transition-state theory on ωB97M-V//r2SCAN+rVV10 predicts that the reaction Mo(CO)6 → Mo(CO)5* + CO at a full inhibitor layer of butyltrihydroxysilane (bound by Si(nBu)(OH)3 + H* → SiC4H11O2* + H2O; 2.8 per nm²) on a-SiO2 (4.1 OH/nm²) (1.45 nm² surface unit cell, gas-phase pressure of 10 Pa) (remark: not checked against measurements; from a constrained structure, not a true saddle; one patch of a glass that a learned potential made; the slab has a lower form; with estimated vibrations) has a log10 of the surface reaction rate constant relative to the adsorbed state, k in s⁻¹, T = 250 °C of -3.3.